First-principles data

Zr3TiO8 (space group Pm-3m) | PBEsol | cell volume per atom 10.4 A^3/atom
Hf2ZrCr2N5 (space group R3m), +1% (0001) biaxial strain | MACE-MPA-0 (machine-learned potential) | cell volume per atom 10.7 A^3/atom
FeCoNi2 (space group F-43m), pressure: 3 GPa | SevenNet-0 (machine-learned potential) | cell volume per atom 10.7 A^3/atom
MoPb2 (space group P6422) | LDA | cell volume per atom 21.4 A^3/atom
PtPdNi2Si4 (space group Pm), under uniaxial strain of -0.75% in the [010] direction | PBE | cell volume per atom 13.8 A^3/atom
TiSnO4 (space group I-4m2) | MACE-MPA-0 (machine-learned potential) | cell volume per atom 13.0 A^3/atom
Mo4STe7 (space group Cm), -2% biaxial strain in the (001) plane | rev-vdW-DF2 | cell volume per atom 23.7 A^3/atom
LaY2AlO6 (space group Cm) | PBE | cell volume per atom 14.1 A^3/atom